Simulation summary

We ran r²SCAN+rVV10 on ZnReO3 [R-3, No. 148] (remark: doubtful) and found that its reciprocal of the direction-averaged inverse hole effective mass is 1.280 m_0.

We ran WC on Y2Au2Ga [Cmmm] and found that its near-Fermi-level density of states (DOS, window half-width ≈ 0.2 eV) is 0.621 states/eV per atom.

We ran GFN1-xTB (tight binding) on Ag2PbBr4 [C2/m] (remark: doubtful: it relaxed to a cell whose proportions differ from the given one's by over 8%) and found that its reciprocal of the direction-averaged inverse hole effective mass is 1.519 m_0, its Voigt–Reuss–Hill shear modulus is 8.46 GPa, its Young's modulus E in the Hill approximation is 23.22 GPa, its polycrystalline Poisson's ratio ν (Hill average) is 0.372 and its v_L (polycrystal) is 2.666 km s⁻¹.

We ran HISS+SOC on BaSrSe2O8 [R-3] and found that its volume is 15.8 A^3/atom.

We ran HSE06 hybrid DFT on LaYSn2 [P4/mmm, No. 123] and found that its enthalpy of formation is -0.75 eV atom⁻¹.

When weberite-type La3TaO7 [Cmcm, No. 63] is calculated with r2SCAN meta-GGA, the volume is 15.0 A^3/atom.

When SrCO3 [Imm2] is calculated with DFT (PBEsol), the enthalpy of formation is -2.33 eV atom⁻¹. In experiments on SrCO3 (Pnma), the formation enthalpy is -1220.1 kJ/mol (298 K).

We ran r2SCAN meta-GGA on Zr2Ni4ZnAl [P-3m1, No. 164] and found that its bulk resistivity at room temperature is 25.1 μΩ·cm.